According to r2SCANh, orthorhombic SnPbGe4Si10 (Amm2, #38) has a calculated smallest direct gap of 1.063 eV.
According to PET-OMAD-S (machine-learned potential), cubic TaZn7 (Fm-3m, #225) has a volume of 14.5 Å³ per atom.